According to DFT-r2SCAN, LaMnNi₂ [P2/c] has an average volume per atom of 18.5 A^3/atom. At the DFT-r2SCAN level, Ga7C [P2/m] shows an average volume per atom of 18.9 A^3/atom. According to DFT-r2SCAN, MgAl₃O [P2₁/m] has an average volume per atom of 15.7 A^3/atom. At the DFT-r2SCAN level, Ba₂Ga₂Se₅ [C2/c] shows an average volume per atom of 29.9 A^3/atom. According to DFT-r2SCAN, Zr₅TiN₂ [P6̄m2] has an average volume per atom of 17.5 A^3/atom. According to DFT-r2SCAN, CsSr₄YAs₄ [Cc] has an average volume per atom of 33.3 A^3/atom. According to DFT-r2SCAN, Ca₃C₃Se [P6̄m2] has an average volume per atom of 19.0 A^3/atom. At the DFT-r2SCAN level, Ni₂GaAl₃As₂ [R3m] (no spin) shows an average volume per atom of 17.2 A^3/atom.